Computed values

MACE-MPA-0 (machine-learned potential) predicts that triclinic K3H3BrCl2I3 (space group P1) has an atomic volume of 39.4 Å^3/atom.
r2SCAN meta-GGA predicts that MgCdZn2S4 (space group I-42m) has an atomic volume of 21.7 Å^3/atom.
HISS gives monoclinic CsKIn2O2 (space group Cm) an atomic volume of 25.8 Å^3/atom.
DFT (PBEsol) gives Sn3Si2C (space group Cm) an atomic volume of 22.4 Å^3/atom.
HSE06+D3(BJ) predicts that monoclinic HfSnSe2Te2 (space group Pm) has an atomic volume of 27.3 Å^3/atom.
SevenNet-l3i5+D3(BJ) (machine-learned potential) predicts that orthorhombic Sr2Mg3O5 (space group Immm) (-0.8% uniaxial strain along [001]) has an atomic volume of 12.9 Å^3/atom.
HSE12s predicts that tetragonal Al4CN2O (space group I-42m) has an atomic volume of 10.6 Å^3/atom.
DFT-LDA predicts that cubic TaMnIrAl (space group F-43m) (+1.5% uniaxial strain along [111]) has an atomic volume of 13.6 Å^3/atom.
r2SCAN+rVV10 gives tetragonal NaInGeO4 (space group I-4) an atomic volume of 15.8 Å^3/atom.
r2SCAN+SOC gives orthorhombic In3AlPAs3 (space group Pmm2) (at 2 GPa) an atomic volume of 25.5 Å^3/atom.
GFN1-xTB (tight binding) gives Si7C (space group P-4m2) (-0.5% biaxial strain in the (001) plane) an atomic volume of 18.7 Å^3/atom.
HSE06 hybrid DFT predicts that Lu3SeS2 (space group P-3m1) has an atomic volume of 20.4 Å^3/atom.